Task: estimate the r²SCAN+rVV10//rev-vdW-DF2 result for SiN(CH$_3$)$_2$* + H* → HN(CH$_3$)$_2$* + Si* on NiSi (111), mixed Ni–Si terminated surface (remark: the same calculation in rev-vdW-DF2 missed its lab check; the saddle is only one stage's, and another may be higher; a much lower path may exist; DFT didn't follow the whole path).
Answer: E$_a$ relative to separately adsorbed reactants 2.14 eV

Task: estimate the RPBE//rev-vdW-DF2 result for the surface reaction H$_2$O* + I* → HI* + OH* on the Si-terminated (112) surface of tetragonal WSi$_2$ (remark: a lower minimum lies just before the saddle).
Answer: E$_a$ relative to separately adsorbed reactants 0.39 eV

Task: estimate the RPBE//rev-vdW-DF2 result for HCOOH* + Cl* → HCOO* + HCl* on Rh(111) (6.0 Cl/nm² precoverage) (supercell area of 1.01 nm²).
Answer: E$_a$ relative to separately adsorbed reactants 1.03 eV, activation energy of the reverse reaction from the separately adsorbed products 0.52 eV and change in transition-state energy from the clean surface, with both energies relative to the gas 1.02 eV

Task: estimate the RPBE//rev-vdW-DF2 result for the CH$_2$CN + O → CHCN + OH reaction with all species adsorbed on W(110).
Answer: E$_a$ relative to separately adsorbed reactants 1.76 eV

Q: What does optB88-vdW//rev-vdW-DF2 give for the reaction CH2NC(CH3)NC* + O* → CHNC(CH3)NC* + OH* on Ru(10-15) (remark: the same calculation in rev-vdW-DF2 missed its lab check)?
A: The E$_a$ relative to separately adsorbed reactants is 1.81 eV.

Task: estimate the RPBE//rev-vdW-DF2 result for the AlI$_3$* + ScI$_3$* → AlI$_4$* + ScI$_2$* step on the (111) surface of Al$_3$Sc with mixed Al/Sc termination (remark: the barrier may be too low, as DFT didn't follow the whole path; only an estimate, as no saddle converged; the top lies below the separated reactants or products).
Answer: E$_a$ relative to separately adsorbed reactants 1.29 eV

Task: estimate the optB88-vdW//rev-vdW-DF2 result for the reaction of adsorbed RuF5 with adsorbed SiI3 to form adsorbed RuF4 and SiFI3 on CsCl-type RuSi(110) with mixed Ru/Si termination (remark: the same calculation in rev-vdW-DF2 missed its lab check; only an estimate, as no saddle converged; further bonds break past the saddle).
Answer: E$_a$ relative to separately adsorbed reactants 0.77 eV

Task: estimate the rev-vdW-DF2 result for the IrCl(CO)$_3$* + AlH$_2$* → Ir(CO)$_3$* + AlH$_2$Cl* step on the (110) surface of IrAl with mixed Al/Ir termination (remark: this method missed its lab check; a bond is so stretched that an adsorbate may be little more than its pieces; the barrier may be far too high, as the path may not begin at the reactant's lowest pose; only an estimate, as no saddle converged).
Answer: E$_a$ relative to separately adsorbed reactants 0.90 eV

Task: estimate the rev-vdW-DF2 result for the reaction CH3O* + NH3* → CH3OH* + NH2* on N-terminated ε-TaN(10-11) (remark: this method missed its lab check).
Answer: E$_a$ relative to separately adsorbed reactants 1.31 eV

Q: What does r²SCAN+rVV10//rev-vdW-DF2 give for the reaction RuCl(CO)$_3$* + AlH$_3$Cl* → RuHCl(CO)$_3$* + AlH$_2$Cl* on the Al-terminated RuAl(100) surface (remark: the same calculation in rev-vdW-DF2 missed its lab check; only an estimate, as no saddle converged)?
A: The E$_a$ relative to separately adsorbed reactants is 1.25 eV.

Q: What does RPBE//rev-vdW-DF2 give for the HCOOH + O → HCOO + OH reaction with all species adsorbed on Mo(110)?
A: The E$_a$ relative to separately adsorbed reactants is 0.33 eV.

Q: What does r²SCAN+rVV10//rev-vdW-DF2 give for the reaction CHCH(O)CHC* + O* → CCHCH(C)O* + OH* on Ir(111) (remark: the same calculation in rev-vdW-DF2 missed its lab check; a much lower path may exist)?
A: The E$_a$ relative to separately adsorbed reactants is 1.68 eV.

Task: estimate the rev-vdW-DF2 result for the surface step NH$_3$* + O* ⟶ NH$_2$* + OH* on NbSi$_2$(10$\bar{1}$2) terminated by Si (remark: this method missed its lab check; the surface itself rearranges; the barrier may be too low, as DFT didn't follow the whole path).
Answer: E$_a$ relative to separately adsorbed reactants 0.68 eV

Q: What does optB88-vdW//rev-vdW-DF2 give for the hydrogenation of iPr-amd by N$_2$H$_4$ to HiPr-amd and NH$_2$NH on copper (111) (all species adsorbed) (HiPr-amd: N,N'-diisopropylacetamidine, iPr-amd: N,N'-diisopropylacetamidinate) (remark: the same calculation in rev-vdW-DF2 missed its lab check)?
A: The E$_a$ relative to separately adsorbed reactants is 0.58 eV.

Q: What does rev-vdW-DF2 give for the reaction TiF4* + Si* → TiF3* + SiF* on Si-terminated C54-TiSi2(111) (remark: this method missed its lab check; the surface itself rearranges; the saddle is only one stage's, and another may be higher; DFT didn't follow the whole path)?
A: The E$_a$ relative to separately adsorbed reactants is 0.42 eV.

Q: What does r²SCAN+rVV10//rev-vdW-DF2 give for the reaction Ti(N(CH3)2)2Cl* + Al(CH3)2Cl2* → Ti(N(CH3)2)2(CH3)Cl* + Al(CH3)Cl2* on Al-terminated γ-TiAl(110) (remark: the same calculation in rev-vdW-DF2 missed its lab check; the energy of spin polarization is rev-vdW-DF2's; the program warned about an electronic state; close to its periodic image, so may depend on the cell's size; only an estimate, as no saddle converged; the slab's lower magnetic state isn't used)?
A: The E$_a$ relative to separately adsorbed reactants is 1.09 eV.

Q: What does optB88-vdW//rev-vdW-DF2 give for the surface reaction MoOCl$_4$* + SiI$_3$* ⟶ MoOCl$_3$* + SiClI$_3$* on the Si-terminated tetragonal MoSi$_2$(112) slab (remark: the same calculation in rev-vdW-DF2 missed its lab check; the surface itself rearranges; a much lower path may exist)?
A: The E$_a$ relative to separately adsorbed reactants is 1.54 eV.

Q: What does RPBE//rev-vdW-DF2 give for the reaction NH$_3$* + Cl* → NH$_2$* + HCl* on the Co/Si-terminated CoSi$_2$(110) surface?
A: The E$_a$ relative to separately adsorbed reactants is 1.28 eV.

Task: estimate the RPBE//rev-vdW-DF2 result for the Langmuir–Hinshelwood step NH$_3$* + O* → NH$_2$* + OH* on the Ni-terminated (100) face of δ-Ni$_2$Si (lattice parameters b < a < c).
Answer: E$_a$ relative to separately adsorbed reactants 0.87 eV

Q: What does RPBE//rev-vdW-DF2 give for the reaction AlH3Cl* + CoCl* → AlH2Cl* + CoHCl* on Al/Co-terminated CoAl(110) (remark: the program warned about an electronic state)?
A: The E$_a$ relative to separately adsorbed reactants is 1.34 eV.